a-Hf28.6Al5.3Si1.9Zr1.9O41.8N20.6 / r2SCAN with HSE06's shift (remark: a learned potential made the glass) / computed Tauc gap 3.64 eV / refractive index at 633 nm 2.296
a-Ti20.1La6.8Ga5.4Bi3.6O64 / r2SCAN with HSE06's shift (remark: a learned potential made the glass) / computed Tauc gap 3.99 eV / refractive index at 633 nm 2.272
amorphous germanium-arsenic-antimony-selenium (29 at.% Ge, 17 at.% As, 24 at.% Sb and 30 at.% Se) / r2SCAN with HSE06's shift (remark: a learned potential made the glass; this method failed a lab check: Tauc gap, between like materials) / computed Tauc gap 0.535 eV
amorphous indium-germanium-tellurium-sulfur (7 at.% In, 11 at.% Ge, 6 at.% Te and 76 at.% S) / r2SCAN with HSE06's shift (remark: a learned potential made the glass; this method failed a lab check: Tauc gap, between like materials) / computed Tauc gap 1.85 eV
a-Al14.7Hf12.9Si8.2O64.2 / r2SCAN with HSE06's shift (remark: a learned potential made the glass) / computed Tauc gap 5.92 eV / refractive index at 633 nm 1.805
a-Ti16.3Ta7.7Te8O67.9 / r2SCAN with HSE06's shift (remark: a learned potential made the glass) / computed Tauc gap 3.86 eV / refractive index at 633 nm 2.285
amorphous Nb60La40 oxide / r2SCAN with HSE06's shift (remark: a learned potential made the glass) / computed Tauc gap 4.53 eV / refractive index at 633 nm 2.117
a-Ta19.1Y13.3O67.6 / r2SCAN with HSE06's shift (remark: a learned potential made the glass) / computed Tauc gap 4.88 eV / refractive index at 633 nm 2.071
amorphous silicon-antimony-tellurium (41 at.% Si, 15 at.% Sb and 44 at.% Te) / r2SCAN with HSE06's shift (remark: a learned potential made the glass; this method failed a lab check: Tauc gap, between like materials) / computed Tauc gap 0.812 eV
amorphous Si oxynitride with 37% N / r2SCAN with HSE06's shift (remark: a learned potential made the glass) / computed Tauc gap 5.35 eV / refractive index at 633 nm 1.709
a-Zr15.4La9.5Al8.7Hf5.9O41.8N18.8 / r2SCAN with HSE06's shift (remark: a learned potential made the glass) / computed Tauc gap 3.66 eV / refractive index at 633 nm 2.255
a-La17.7Ta9.7Ti7.3O65.3 / r2SCAN with HSE06's shift (remark: a learned potential made the glass) / computed Tauc gap 4.75 eV / refractive index at 633 nm 2.103
a-Al15.4Si15.4Ca7.7O61.5 / r2SCAN with HSE06's shift (remark: a learned potential made the glass) / computed Tauc gap 6.32 eV / refractive index at 633 nm 1.586
amorphous Ta57Al22Hf21 oxide / r2SCAN with HSE06's shift (remark: a learned potential made the glass) / computed Tauc gap 4.68 eV / refractive index at 633 nm 2.048
amorphous lanthana / r2SCAN with HSE06's shift (remark: a learned potential made the glass) / computed Tauc gap 4.77 eV / refractive index at 633 nm 2.081
a-Al23Ti14.1O62.8 / r2SCAN with HSE06's shift (remark: a learned potential made the glass) / computed Tauc gap 4.15 eV / refractive index at 633 nm 1.990
a-Ta21.1La10.4O68.5 / r2SCAN with HSE06's shift (remark: a learned potential made the glass) / computed Tauc gap 4.92 eV / refractive index at 633 nm 2.043
a-Al22Si18O42N18 / r2SCAN with HSE06's shift (remark: a learned potential made the glass) / computed Tauc gap 5.38 eV / refractive index at 633 nm 1.746
a-Si28.3Ba15.2O26N30.5 / r2SCAN with HSE06's shift (remark: a learned potential made the glass) / computed Tauc gap 4.01 eV / refractive index at 633 nm 1.883
amorphous Ge25Ga12Te42Se21 / r2SCAN with HSE06's shift (remark: a learned potential made the glass; this method failed a lab check: Tauc gap, between like materials) / computed Tauc gap 0.700 eV
non-crystalline lanthanum barium oxide (Ba/(La+Ba) = 0.45) / r2SCAN with HSE06's shift (remark: a learned potential made the glass) / computed Tauc gap 4.28 eV / refractive index at 633 nm 1.997
a-Sn22.3Mg5.7Zn5.3In4.5O62.3 / r2SCAN with HSE06's shift (remark: a learned potential made the glass) / computed Tauc gap 2.39 eV / refractive index at 633 nm 2.037
a-Hf5Ti3Te25.3O66.7 / r2SCAN with HSE06's shift (remark: a learned potential made the glass) / computed Tauc gap 3.46 eV / refractive index at 633 nm 2.203
a-Ti10.4Nb9.3Ga8.2Pb7.9O64.2 / r2SCAN with HSE06's shift (remark: a learned potential made the glass) / computed Tauc gap 3.86 eV / refractive index at 633 nm 2.199